Within r2SCAN+U+rVV10, UTiI₆ (uranium titanium iodide) [C2/m] is found to have a 44 component of the elastic stiffness tensor in Voigt notation of 4.0 GPa, a 55 component of the elastic stiffness tensor in Voigt notation of 4.1 GPa, a 66 component of the elastic stiffness tensor in Voigt notation of 7.7 GPa, a 15 component of the elastic stiffness tensor in Voigt notation of 0.6 GPa, a 25 component of the elastic stiffness tensor in Voigt notation of -0.5 GPa and a 35 component of the elastic stiffness tensor in Voigt notation of -0.1 GPa. Within r2SCAN+rVV10 shifted to the HSE06 gap, CdAt [P3̄m1] is found to have a refractive index extrapolated to infinite wavelength of 2.55, a high-frequency dielectric constant of 6.51, a refractive index at 589 nm of 2.86, a double refraction at long wavelengths of 0.266, a Δn(589 nm) of 0.402 and a threshold energy for direct absorption of 1 per micrometer of 1.59 eV. LaYNi2Si4 [Amm2] was studied in r2SCAN, where its average Bader volume of La equals 20.1 Å3, its average Bader volume of Y equals 15.1 Å3, its average Bader volume of Ni equals 14.9 Å3 and its average Bader volume of Si equals 17.9 Å3. Within r2SCAN, PtZn₃ intermetallic [Pmmn] is found to have a 400–700 nm absorption cross section per volume of a sphere in water in the small-particle limit of 22 μm²/μm³ and a 700–1350 nm absorption cross section per volume of a sphere in water in the small-particle limit of 3.0 μm²/μm³. Within r2SCAN, V₄O₅(AsO₄)₂ [P1] is found to have an energy above the hull (EAH) of 24 meV/atom, a cohesive energy of the solid of 5.36 eV/atom and a crystal density of 4.46 g/cm³. Within r2SCAN, thiospinel CuFeRh₄S₈ is found to have an electric field gradient V_zz at Rh of -4.50 ×10²¹ V/m² and a η of the EFG at Rh of 0.00. Within r2SCAN+rVV10 shifted to the HSE06 gap, C10H8N4O2 [P21/c] is found to have a refractive index at 589 nm in a direction 51° from the a axis of 1.52, a real part of the refractive index for E ∥ b at 589 nm of 2.65 and a refractive index at 589 nm at 34° to the c axis of 3.06. RbIrTeO₆ [P312] was studied in r2SCAN, where its average electron effective mass equals 35.00 m0. Within r2SCAN, Mg5CdO6 [C2/m] is found to have a mean Bader effective charge Q_B of Mg of 1.75 e, a mean Bader effective charge Q_B of Cd of 1.20 e and a mean Bader effective charge Q_B of O of -1.66 e. Within r2SCAN, LaMg₂CrN₄ (lanthanum magnesium chromium nitride) [Pmn2₁] is found to have a formation energy per atom of -1.02 eV/atom. CaPd₂Zn₉ intermetallic [I4₁/amd] was studied in r2SCAN, where its electric field gradient V_zz at Ca equals 0.06 ×10²¹ V/m², its η of the EFG at Ca equals 0.00, its absolute value of eQV_zz/h at the calcium nucleus equals 0.055 MHz, its position of the highest-frequency peak in the calcium NQR spectrum equals 0.012 MHz, its electric field gradient V_zz at Pd equals -3.71 ×10²¹ V/m² and its η of the EFG at Pd equals 0.83. Within r2SCAN+rVV10 shifted to the HSE06 gap, α-MoO3 [Pnma] is found to have a threshold energy for direct absorption of 1 per micrometer of 4.29 eV, a computed optical absorption onset relative to E_g of 1.01 eV, a threshold energy for direct absorption of 10 per micrometer of 4.42 eV, a direct absorption coefficient at 589 nm of 0.00 per μm and an ideal solar cell efficiency η (thickness L = 0.5 μm, direct absorption) of 0.0 %. C₁₂H₉Br₂NO₂S [P1̄] was studied in r2SCAN+rVV10, where its shear elastic modulus equals 5.6 GPa, its elastic modulus equals 14.4 GPa, its Poisson ratio equals 0.28, its crystal density equals 2.08 g/cm³, its bulk modulus equals 10.7 GPa and its universal anisotropy index A^U equals 2.9. Ti₆RhPt₅ intermetallic [C2/m] was studied in r2SCAN, where its formation energy per atom equals -0.95 eV/atom. Tl₃Cu₂SnBr₉ (thallium copper tin bromide) [P3̄m1] was studied in r2SCAN+rVV10, where its average Bader volume of Tl equals 32.5 Å3, its average Bader volume of Cu equals 11.8 Å3, its average Bader volume of Sn equals 16.8 Å3 and its average Bader volume of Br equals 32.0 Å3. TlAg₃HfS₄ (thallium silver hafnium sulfide) [P4̄3m] was studied in r2SCAN+rVV10, where its conduction-band density-of-states effective mass equals 0.98 m0, its effective density of states for electrons at T = 300 K equals 2.4e+19 per cm³, its energy offset of the second conduction band from the first equals 0.72 eV, its hole effective mass equals 0.91 m0, its hole density-of-states effective mass equals 2.5 m0 and its hole effective density of states (Nv) at 300 K equals 9.7e+19 per cm³. Within r2SCAN, ordered V₂W₀.₅Mo₀.₅ [F4̄3m] is found to have a CIE 1976 lightness of 84, an a* (CIELAB colour) of -2, a CIE b* of 3 and a C*_ab of 4. K2DySbTe4 [P2/m] was studied in r2SCAN+rVV10, where its electric field gradient V_zz at Sb equals 2.30 ×10²¹ V/m², its η of the EFG at Sb equals 0.59, its absolute value of eQV_zz/h at the antimony nucleus equals 30.3 MHz and its position of the highest-frequency peak in the antimony NQR spectrum equals 8.57 MHz. ordered Cu₄Se₀.₅S₂.₅ [F4̄3m] was studied in r2SCAN, where its average Bader volume of Cu equals 13.1 Å3, its average Bader volume of Se equals 27.4 Å3 and its average Bader volume of S equals 20.0 Å3. Mg₄Cu₂Zn intermetallic [R3̄m] was studied in r2SCAN, where its position of the reflectivity dip equals 660 nm and its minimum reflectance of the dip equals 69 %. Within r2SCAN, La₂CuGa₃ intermetallic [Pmm2] is found to have a 400–700 nm absorption cross section per volume of a sphere in water in the small-particle limit of 19 μm²/μm³ and a 700–1350 nm absorption cross section per volume of a sphere in water in the small-particle limit of 8.3 μm²/μm³. Within r2SCAN, Y₃Ag intermetallic [Immm] is found to have an average Bader volume of Y of 23.8 Å3 and an average Bader volume of Ag of 37.7 Å3. MoFe2Ge3 [Pmc21] was studied in r2SCAN, where its Mo 4d electron count per atom (filled states) equals 5.5, its occupied Mo 4d band center relative to the Fermi level equals -2.47 eV, its Fe 3d electron count per atom (filled states) equals 6.8, its occupied Fe 3d band center relative to the Fermi level equals -2.70 eV, its Ge 4s electron count per atom (filled states) equals 1.4 and its occupied Ge 4s band center relative to the Fermi level equals -9.02 eV. Al₂TeO₆ [Pnnm] was studied in r2SCAN, where its average electron effective mass equals 0.53 m0.